{"compound": "NiAs-type niobium monosulfide", "system": "(10-10) face, 11.3-Å-thick slab", "method": "r2SCAN+D3(BJ)-ATM", "work function [eV]": 4.07}
{"compound": "PdV", "space_group": "Pnma, No. 62", "system": "(110) face, 5.9-Å-thick slab", "method": "DFT-r2SCAN", "remark": "doubtful: the cells may be in different spin or electronic states, so their differences needn't come from the stated change", "work function [eV]": 4.24}